First-principles data

CaZn2In (Fm-3m) by DFT (r2SCAN) -> ε″ (interband, 3 eV) 13, ε″ (interband, 5 eV) 4.6
SrMg4ZnIn2 (R-3m) by DFT (r2SCAN) -> ε″ (interband, 0.5 eV) 70, ε″ (interband, 0.75 eV) 59, ε″ (interband, 1 eV) 61, ε″ (interband, 1.25 eV) 60, ε″ (interband, 1.5 eV) 51, ε″ (interband, 2 eV) 28
InZr2S4 (P2/m) by r2SCAN+rVV10 -> ε″ (interband, 3 eV) 7.9, ε″ (interband, 5 eV) 7.8
CuIrS4 (P2_1/c) by DFT (r2SCAN) -> ε″ (interband, 0.5 eV) 13, ε″ (interband, 0.75 eV) 7.5, ε″ (interband, 1 eV) 8.5, ε″ (interband, 1.25 eV) 11, ε″ (interband, 1.5 eV) 14, ε″ (interband, 2 eV) 12